amorphous 5:1:3 indium-gallium-zinc oxide, O atom (bonded to 3 In and 1 Zn; 2.69 Å from the defect) at an O vacancy (charge 0; the missing O was bonded to 2 In, 1 Ga and 1 Zn; nearest metals Ga at 1.8 Å, In at 2.1 Å, In at 2.1 Å, Zn at 2.5 Å and Ga at 3.5 Å) by DFT (r2SCAN) (remark: not checked against measurements; a learned potential made the glass; with the core hole its sign may differ) → initial-state ΔBE(O 1s) vs. the O mean in the defect-free film 0.04 eV, initial-state contribution to the O 1s binding energy shift, referenced to the same atom with no defect present 0.19 eV
H + Ru system (two neutral atoms in free space), minimum-energy electronic state among those found by scalar-relativistic r2SCAN → highest occupied one-electron energy level at an internuclear separation of 0.6 Å -4.88 eV, highest occupied one-electron energy level at an internuclear separation of 0.7 Å -4.86 eV, highest occupied one-electron energy level at an internuclear separation of 0.8 Å -4.78 eV, highest occupied one-electron energy level at an internuclear separation of 0.9 Å -4.70 eV, highest occupied one-electron energy level at an internuclear separation of 1 Å -4.64 eV, highest occupied one-electron energy level at an internuclear separation of 1.1 Å -4.59 eV
Ir (#225), Al randomly substituted for Ir, 2.9 defects per 100 lattice sites by DFT (PBEsol) → volumetric mass density 22.1 g/cm^3, volumetric strain with respect to the ideal crystal with an equal number of sites (error bar of at least 0.5 percentage points) -0.1 %
OH-covered monoclinic HfO<sub>2</sub>(-111) (2.3 terminal OH nm⁻², 2.3 bridging OH nm⁻²), band of the O-C stretch of C bonded to Mo and O (the higher in wavenumber of 2 such; one mode per cell) at the reacting site after the step Mo(CO)6 → Mo(CO)5* + CO, lateral cell size 1.3 nm² by rev-vdW-DF2 (remark: the product may have lower forms) → mean length of the bonds involved in the stretch 1.172 angstrom
the gas-phase dissociative ionization e⁻ + SiFClBr → SiFBr⁺ + Cl + 2 e⁻ by B2GP-PLYP-D3(BJ)//ωB97X-D3(BJ) (remark: not checked against measurements) → 0 K thermochemical limit for the reaction 12.52 eV
gas-phase dissociative electron attachment e⁻ + AlMeBr → AlBr + CH3⁻ by ωB97M-V//ωB97X-D3(BJ) (remark: not checked against measurements) → 0 K thermochemical limit for the reaction 1.29 eV
first intermediate of the wet-etch step in which aqueous HF breaks the Si-N bond of the silicon nitride cluster Si(NHSiH<sub>3</sub>)<sub>2</sub>(NH<sub>2</sub>)-NH<sub>2</sub>, 3 further explicit waters, etchant at 1 mol/L, associative path; at this point: adduct by B3LYP-D4/C-PCM → length of the Si–N bond to the leaving group 1.753 angstrom, Si–F distance to the incoming group 1.735 angstrom, angle θ between the newly formed bond and the bond to the leaving group (LG) 91 degrees
uncovered Ru(0001) surface, reaction F* + BF2* → BF3 (ligand's removal by a reducing agent's fragment; following BF3 → BF2* + F*; the grafted B is bonded to one Ru of the surface), 1.01 nm² slab cell by r2SCAN+rVV10 → TS distance between the B and F atoms that become bonded 2.21 angstrom, transition-state interatomic distance of the B–Ru bond broken in the reaction 3.32 angstrom, length of the shortest of 4 scissile F–Ru bonds in the TS geometry 1.98 angstrom, TS bond length r(F–Ru), longest of 4 bonds broken in the reaction 3.36 angstrom, lower bound on the imaginary frequency of the transition state 158 1/cm
aqueous-phase [Al(C<sub>6</sub>H<sub>5</sub>O<sub>7</sub>)(H<sub>2</sub>O)<sub>3</sub>], octahedral, singlet, ligand bound by 1 alcohol O and 2 carboxyl O, protonated at carboxyl O; ligand, in any protonation state: citrate by B3LYP-D4/C-PCM with no outer waters → distance from the most positive H to its bonded O atom 0.972 angstrom, ZPE 513.5 kJ/mol, coordination number of the Al center 6
gas-phase reaction BCl3 → BCl2 + Cl by PBE0-D3(BJ) (remark: not checked against measurements) → reaction enthalpy at 298 K 488.6 kJ/mol, entropy change on reaction at a temperature of 298 K and a pressure of 1 bar 146 J/(mol K)
N diffusion into the Al-terminated Al<sub>3</sub>Ta(110) surface, 1.4 N/nm², most stable surface site → most stable subsurface site within the top 2.15 Å by RPBE + harmonic transition-state theory on rescaled rev-vdW-DF2 geometries and vibrations (remark: not checked against measurements; a lower route may have been missed) → base-10 logarithm of the rate constant in s⁻¹ at 200 °C -7.6, base-10 logarithm of the rate constant in s⁻¹ at 300 °C -4.0, base-10 logarithm of the rate constant in s⁻¹ at 400 °C -1.5
non-crystalline SiOₓ of composition x = 1.75 (Si<sub>40</sub>O<sub>70</sub> cell), one H2O molecule, most favorable site in one cell, center to nearest glass atom 2.5 Å before insertion, shortest contact after insertion 1.88 Å for H–O by r2SCAN+rVV10 (remark: not checked against measurements; the glass is a bond-switching model) → E<sub>sol</sub> (vs. free gas, < 0 if bound) -0.61 eV, ZPE correction to E<sub>sol</sub> 0.10 eV
wurtzite Al0.75Sc0.25N with Ga on 16.7% of the cation sites, (0001) film at +1% biaxial strain, one quasi-random Al28Sc12Ga8N48 cell by r2SCAN+rVV10 → effective coordination number of aluminum 4.0, average bond distance of Al to its bonded neighbors 1.909 angstrom, effective coordination number of gallium 4.0, average bond distance of Ga to its bonded neighbors 1.964 angstrom, effective coordination number of scandium 4.0, average bond distance of Sc to its bonded neighbors 2.084 angstrom
H at an O vacancy site in amorphous In Zn oxide with In and Zn in the atomic ratio 1:3 by DD-PBE0 (remark: a learned potential made the glass; not checked against measurements; in r2SCAN it would probably ionise first at some sites) → site-to-site standard deviation of the minimum single-hop barrier from metal-bound H to a hydroxyl, q = +1 0.29 eV
gaseous SiH(OEt), name: ethoxohydridosilicon by PBE0-D3(BJ)//ωB97X-D3(BJ) (remark: not checked against measurements) → VIE 8.73 eV, adiabatic IE 8.15 eV, vertical electron affinity EA_v 0.31 eV, adiabatic electron affinity E<sub>ea</sub> 0.50 eV, vertical detachment energy (VDE) of the anion 0.61 eV
bare (110) face of W, one impact of a neutral 15 eV Ar atom, 0° off normal, aimed 0.1 Å from the center of the most open top-layer hollow, initial line of flight 1.57 and 1.73 Å from two top W atoms, T<sub>sub</sub> = 0 K, depth w.r.t. the uppermost host atom (+ below, − above) by r2SCAN molecular dynamics (remark: one trajectory, not a mean) → kinetic energy of the substrate at t = 52.1 fs 3.73 eV, kinetic energy of the substrate at t = 70.2 fs 5.49 eV, kinetic energy of the substrate at t = 82.6 fs 3.78 eV, kinetic energy of the substrate at t = 94.1 fs 2.49 eV, kinetic energy of the substrate at t = 105.5 fs 2.26 eV, kinetic energy of the substrate at t = 150.3 fs 2.30 eV
bcc Mo(110) / Mo-terminated A15 Mo3Al(001) junction, listed bottom to top, 14:4 surface-cell match, strain ≤ 2.3%, close-packed rows parallel by r2SCAN + Landauer transport (remark: this method missed its lab check on sharp joins of pure metals; an idealized interface; may not be converged; a lower structure may exist) → specific resistance 1.98 fΩ m², average reflection probability R for electrons incident from the lower Mo side 73.8 %, ⟨R⟩ from the top Mo<sub>3</sub>Al side 47.2 %, Landauer G/A 0.3061 ×10¹⁵ S/m²
[Zn(C<sub>2</sub>H<sub>7</sub>NO)<sub>2</sub>(H<sub>2</sub>O)<sub>2</sub>]²⁺(aq), octahedral, singlet, ligand bound by 2 alcohol OH and 2 amine N, protonated at coordinated alcohol O ×2; ligand, in any protonation state: ethanolamine by ωB97M-V/SMD//B3LYP-D4 with 12 explicit outer waters → total IAO charge on the outer water molecules 0.30 e
surface reaction HBr(ads) → Br(ads) + H(ads) on Mo(111) by rev-vdW-DF2 (remark: not checked against measurements) → energy change of the surface reaction, each species adsorbed on its own -2.49 eV
aqueous [Mn(HO2)2(H2O2)(OH)(H2O)2], octahedral, quintet, ligand bound by 2 O and 1 OH, protonated at O ×3 and coordinated O; ligand, in any protonation state: peroxide by ωB97M-V/SMD//B3LYP-D4 with no outer waters → IAO charge on Mn 1.63 e, Σq_IAO over the H<sub>2</sub>O<sub>2</sub> ligand -0.07 e, IAO fragment charge averaged over the HO<sub>2</sub> ligands -0.61 e, mean IAO charge of the aqua ligands 0.09 e, intrinsic atomic orbital (IAO) charge of the hydroxo ligand -0.54 e, max q<sub>IAO</sub>(H) 0.435 e
amorphous 1:3:2 indium-gallium-zinc oxide, O atom (bonded to 2 Ga and 1 Zn; to 1 In, 2 Ga and 1 Zn without the defect; 2.36 Å from the defect) at an O vacancy holding two H (charge 0; as two H on metals; the missing O was bonded to 2 In, 1 Ga and 1 Zn; nearest metals In at 1.6 Å, Ga at 1.8 Å, Zn at 2.7 Å, In at 3.3 Å and Ga at 3.8 Å) by HSE06 on r2SCAN geometries (remark: such values missed their lab check; a learned potential made the glass; the structure isn't a minimum in HSE06; includes a lasting rearrangement of the glass) → ¹⁷O C_Q 4.51 MHz
gaseous GeF3Br, name: bromotrifluorogermane by r2SCAN-D4//ωB97X-D3(BJ) (remark: not checked against measurements) → adiabatic IE 11.69 eV, vertical electron affinity EA_v 0.52 eV, adiabatic electron affinity E<sub>ea</sub> 1.98 eV, vertical detachment energy (VDE) of the anion 3.65 eV
Li atom inserted into amorphous Si<sub>3</sub>N<sub>4</sub>, E<sub>F</sub> = E<sub>g</sub>/2 above the VBM by DD-PBE0 on r2SCAN geometries (remark: not checked against measurements; a learned potential made the glass; the guest binds to a flaw of the glass in some cells) → stable charge state q 1 e
bare Pt(111), tetrakis(dimethylamido)hafnium adsorbed on a full inhibitor layer of ethanol (bound by EtOH → C2H5O* + ½ H2; 4.2 per nm²), less one molecule per cell,, 1.67 nm² cell by transition-state theory on r2SCAN+rVV10 (remark: not checked against measurements; with estimated vibrations) → Arrhenius activation energy of molecular desorption at 250 °C 1.58 eV, log10 of the desorption prefactor of the molecularly adsorbed species in s⁻¹ at 250 °C 23.0, 150 °C rate constant for desorption as the intact molecule, as log10(k/s⁻¹) 4.1, 250 °C rate constant for desorption as the intact molecule, as log10(k/s⁻¹) 7.7, 350 °C rate constant for desorption as the intact molecule, as log10(k/s⁻¹) 10.2
amorphous Ga-Zn oxide (Ga:Zn = 2:1), O atom (bonded to 2 Ga and 1 Zn at 1.82 to 1.95 Å), defect-free, quenched sample 1 by r2SCAN with semicore states (remark: such values missed their lab check; a learned potential made the glass) → ¹⁷O C_Q 4.27 MHz
the aqueous cleavage of the Si-O bond of Si(NHSiH3)(OSiH3)(OH)-OSiH3 (a cluster model of silicon oxynitride) by H3PO4, 3 further explicit waters, etchant at 1 mol/L, associative path by ωB97M-V/SMD//B3LYP-D4 (remark: this method missed its lab check) → Gibbs free energy barrier at 25 °C (largest rise from the reactants or any preceding minimum) 65.9 kJ/mol, log10 k (Eyring, per bond, k in s⁻¹, 25 °C, 1 M etchant) 1.3, decimal logarithm of the second-order Eyring rate coefficient per bond in dm³ mol⁻¹ s⁻¹ at 25 °C and infinite dilution 1.3
hydroxylated wz-ZnO(0001) (5.6 μ-OH nm⁻²), surface O atom (bonded to Zn, and to Mo of the adsorbate; accepting an H bond from O; 0.6 Å above the adsorbate-free surface's top heavy atom) beside intact adsorbed MoO2Cl2, surface coverage 0.92 nm⁻² by r2SCAN+rVV10 (remark: the slab has an unscreened polarization field; partly dissociated, with a bond stretched by over 18%; a bond of the surface opens) → bonded O–Zn distance 2.02 angstrom, bond length between surface O and adsorbate Mo 1.78 angstrom, d(H···A) of the H-bond accepted from O 1.92 angstrom
bare Cu(111) slab, reaction C2H5O* → C2H5* + O* at a full inhibitor layer of ethanol (bound by EtOH → C2H5O* + ½ H2; 4.7 per nm²), lateral cell area: 1.48 nm² by RPBE//r2SCAN+rVV10 (remark: r2SCAN+rVV10 missed its lab check on layers' densities and losses; the products may lie far above their lowest places) → reaction energy before product desorption 1.17 eV
Si (Fd-3m), ordered alloy with C on 1 of 16 Si sites, neutral Si15C cell of symmetry F-43m, in shear on (111) along [11-2], other stresses relaxed by DFT (PBEsol) → true (Cauchy) shear stress when sheared by 1.4% 0.71 GPa, true (Cauchy) shear stress when sheared by 3.5% 1.74 GPa, true (Cauchy) shear stress when sheared by 7% 3.26 GPa, true (Cauchy) shear stress when sheared by 10.5% 4.30 GPa, true (Cauchy) shear stress when sheared by 14% 5.10 GPa, true (Cauchy) shear stress when sheared by 17.5% 5.66 GPa
clean NiAl(110) surface, surface Al atom (bonded to 6 Ni and 2 Al, and to Cl of the adsorbate; 0.2 Å above the adsorbate-free surface's top heavy atom; one of 2 alike) beside intact adsorbed GaCl3, surface coverage 1.08 nm⁻² by RPBE ΔSCF on r2SCAN+rVV10 geometries (remark: its lab check passed, but had no case like this; at best metastable, as a reacted form is lower) → Al 2p3/2 binding energy shift relative to the substrate peak 0.48 eV
pristine (0001) facet of α-phase Al<sub>2</sub>O<sub>3</sub>, Cl atom (bonded to Zr, and to Al of the surface; Cl-Zr 2.62 Å, Cl-surface Al 2.27 Å; one of 2 alike) of intact adsorbed ZrCl4, surface coverage 0.73 nm⁻² by r2SCAN ΔSCF on r2SCAN+rVV10 geometries (remark: its lab check passed, but had no case like this) → Cl 2p3/2 XPS binding energy referred to the vacuum level of the surface before adsorption and calibrated to a single measured peak 204.59 eV
glassy InGaZnO<sub>4</sub>, O atom (bonded to 2 In and 2 Ga; to 2 In and 1 Ga without the defect; 2.93 Å from the defect) at an O vacancy holding one H (charge -1; as H on metal; the missing O was bonded to 1 In, 1 Ga and 1 Zn; nearest metals In at 1.5 Å, Ga at 1.6 Å, Ga at 2.6 Å, Ga at 3.5 Å and Ga at 3.6 Å) by DFT (r2SCAN) (remark: not checked against measurements; a learned potential made the glass; the structure isn't a minimum in HSE06; metals trap two of the electrons, and in HSE06 such forms are almost never as stable as charge +1; without the cell's charged background, about 0.2 eV higher per unit of positive charge; with the core hole its sign may differ) → initial-state ΔBE(O 1s) vs. the O mean in the defect-free film -0.62 eV, initial-state contribution to the O 1s binding energy shift, referenced to the same atom with no defect present 0.03 eV